DFT results

tetragonal As4 Be1 Ge2 Zn1 (space group I-42m)
functional: r2SCAN+SOC
electronic band gap at the r2SCAN+SOC level: 0.00 eV